HfZrSn (space group Pnma), (001) surface, 13.6 Å film / PBEsol / electronic density of states near the Fermi level (within about 0.2 eV): 0.964 states/eV per atom
Ca₂Pd₂Au₃ (space group C2/m, monoclinic), (110) slab, film 12.0 angstroms in thickness / r2SCAN / electronic density of states near the Fermi level (within about 0.2 eV): 0.308 states/eV per atom
Mg3Y3RhPd2 (space group P31m) / r2SCAN+rVV10 / electronic density of states near the Fermi level (within about 0.4 eV): 0.672 states/eV per atom
TiTa2NbCo8 (space group Pmm2) / r2SCAN / lattice parameter a: 4.763 Å / b-axis lattice constant: 4.769 Å / length of lattice vector c: 6.736 Å
TaPd₂ (space group Immm, orthorhombic), Au atom occupying a Pd lattice site, 1-in-18 replacement / HSE06 (remark: doubtful: the cells may differ in a second way, such as a distortion that only some of them made, so their differences needn't come from the stated change) / substitutional energy: 0.56 eV
ZrSn₂Se₆, neutral Se on the Sn site in a sheet, 36-atom cell, chemical potentials of the pure elements / HSE06 / ΔE_f: 1.84 eV
RbGaP (space group C2/m, monoclinic) / rMS-RPBEl (remark: doubtful: it includes the strain energy of another functional's geometry) / E_form: -0.33 eV atom⁻¹
Ti₅Ru₄Rh (space group P4/mmm, tetragonal), (110) slab, film 6.5 angstroms in thickness / PBEsol / specific surface energy: 2.66 J m-2
Hf3RhCoCuAl3 (space group P-6), neutral Cu-on-Hf antisite, 27-atom cell, from the pure elements / PET-MAD-S 1.6 (machine-learned potential) / ΔE_f: 2.14 eV
CsAuZnTe2 (space group Cmme) / PBEsol / E_form: -0.54 eV atom⁻¹
hafnia (space group Pmn2₁, orthorhombic), (010) slab, film 10.2 angstroms in thickness / LDA / theoretical band gap: 3.64 eV [expt.: bulk HfO2 (phase not stated): band gap 5.65 eV (indirect)]
Bi₂InS₄Cl (space group C2/m, monoclinic), (010) slab, film 5.8 angstroms in thickness / r2SCAN+rVV10 (remark: doubtful: it includes the strain energy of another functional's geometry) / specific surface energy: 0.72 J m-2
Mg₂Ge₂PSb₂As (space group C2, monoclinic) / r2SCAN0 (remark: doubtful: it includes the strain energy of another functional's geometry) / mixing energy relative to Mg₂Ge₂PAs₃ and Mg₂Ge₂PSb₃ in the C2 structure: 24.32 meV/atom
Sc₃PdAg₃O₈ (space group C2/m, monoclinic) / TPSSh / theoretical max. energy gap near E_F: 1.812 eV / theoretical energy gap between occupied and unoccupied states: 1.812 eV
La2Zr2O7 (space group Fd-3m), Lu substituting for La, 1 in 8 / HSE06 / theoretical max. energy gap near E_F: 5.564 eV / theoretical energy gap between occupied and unoccupied states: 5.564 eV
ScRh2Pt (space group P4/mmm) / SCAN+rVV10 / electronic density of states near the Fermi level (within about 0.4 eV): 0.786 states/eV per atom
tungsten diphosphide (space group Cmc2₁, orthorhombic), C atom occupying a P lattice site (5-fold site), C doping level: 6.25% / PBEsol / electronic density of states near the Fermi level (within about 0.4 eV): 0.213 states/eV per atom
CrSnO4 (space group I-4m2) / HSE06 / highest spin moment of any atom: 1.956 μ_B
TiV₂, (101̄0)-cut slab, approx. thickness 13 Å, Nb instead of the outermost V / optB88-vdW / electronic density of states near the Fermi level (within about 0.2 eV): 1.599 states/eV per atom
Ta2Nb (space group I4/mmm) / r2SCAN / electronic density of states near the Fermi level (within about 0.4 eV): 1.307 states/eV per atom
InFe₂Co₉N₃ (space group P3̄m1, trigonal) / PBEsol / E_form: -0.10 eV atom⁻¹
Zr2AuB2 (space group Cmmm) / r2SCAN+SOC / electronic density of states near the Fermi level (within about 0.2 eV): 0.474 states/eV per atom
FrKI2 (space group R-3m), (10-10) surface, 9.0 Å film / r2SCAN / specific surface energy: 0.20 J m-2
Heusler HfNi₂Al (space group Fm3̄m, cubic), (110) slab, film 6.4 angstroms in thickness / HSE12s+SOC / electronic density of states near the Fermi level (within about 0.2 eV): 0.374 states/eV per atom
Ti₂CuH₂ (space group I4/mmm, tetragonal), (100) slab, film 4.7 angstroms in thickness / HSE06 / theoretical band gap: 0.00 eV
ZnInF5 (space group C2/c), O substituting for F (site 1 of 3), 1 in 20 / PBEsol / net magnetic moment of the simulation cell (spin only): 1 μ_B / highest spin moment of any atom: 0.669 μ_B
Sc₂InSe (space group P6₃/mmc, hexagonal) / PET-OMAD-S (machine-learned potential) / arithmetic mean of the Voigt and Reuss shear moduli: 39.29 GPa / Hill Young's modulus E_H: 99.99 GPa / second-order elastic constant C11: 107.4 GPa / second-order elastic constant C12: 47.29 GPa / second-order elastic constant C13: 56.80 GPa / second-order elastic constant C33: 127.3 GPa
K4CdCl6 (space group R-3c) / TM / theoretical max. energy gap near E_F: 4.226 eV / theoretical energy gap between occupied and unoccupied states: 4.226 eV
SrGaAlS4 (space group P4/nbm) / r2SCAN / E_form: -1.54 eV atom⁻¹
ZrPtIn5 (space group P4/mmm) / LDA / electronic density of states near the Fermi level (within about 0.4 eV): 0.474 states/eV per atom
Ni₃Bi₂Te₂ (space group C2/m, monoclinic), (110) slab, film 11.3 angstroms in thickness / HISS (remark: doubtful: it includes the strain energy of another functional's geometry) / specific surface energy: 0.52 J m-2
Pb2SSe (space group Fmmm), (010) surface, 15.0 Å film / HSE06 (remark: doubtful: it includes the strain energy of another functional's geometry) / specific surface energy: 0.19 J m-2